1. a-GaZnO (Ga:Zn = 2:1), O atom (neighbours Ga at 1.85 Å (which has 4 O), Ga at 1.92 Å (4 O), Zn at 1.95 Å (3 O); 1.98 Å from the defect) at an O vacancy (charge +2; the missing O was bonded to 2 Ga and 1 Zn; nearest metals Ga at 2.3 Å, Zn at 2.3 Å, Ga at 2.4 Å, Ga at 3.1 Å and Ga at 3.4 Å), smeared by 1 eV, energy axis anchored to the peak position measured for ZnO: r²SCAN with half a core hole (remark: not checked against measurements; a learned potential made the glass) peak cross-section of the O K-edge absorption (1st of 4 peaks) 1.13 Mb, peak cross-section of the O K-edge absorption (2nd of 4 peaks) 1.23 Mb, peak cross-section of the O K-edge absorption (3rd of 4 peaks) 0.78 Mb, peak cross-section of the O K-edge absorption (4th of 4 peaks) 0.52 Mb